## PbAl2TiO6 (Imm2, no. 44)
DFT (PBE) results
orientationally averaged effective hole mass (harmonic average): 1.303 m_e

## LaFe2Ge2 (I4/mmm, no. 139)
TPSS results
electronic DOS in a window of about ±0.2 eV centered on the Fermi energy: 0.796 states/eV per atom

## NaAuClI (Pmm2, no. 25)
PBE0@PBE results
theoretical minimum direct band gap: 2.921 eV

## InAlNSb (P-4m2)
DFT (r2SCAN) results
average volume per atom: 20.4 Å³ per atom

## Ta2O5 (Pmm2, no. 25)
DFT (PBEsol) results
cell length a: 3.835 angstrom
b lattice parameter: 7.310 angstrom
lattice parameter c: 6.188 angstrom
density: 8.461 g/cm³
nearest-neighbor distance averaged over all atoms: 1.934 angstrom
shortest distance between tantalum and a neighbouring atom: 1.921 angstrom
measured: Ta2O5 (rhombic): density = 8.2 g/cm³

## CdZnTe2 (Pmm2), +1% biaxial strain in the (001) plane
PBE0@PBE results
theoretical energy gap: 2.17 eV

## Fe5Co6Pt2Cu (P4mm, no. 99)
PET-OMat-S (machine-learned potential) results
formation energy from the elements: -0.04 eV/atom

## ZnSnCl6 (R-3)
r2SCAN+D3(BJ) results
theoretical energy gap: 2.16 eV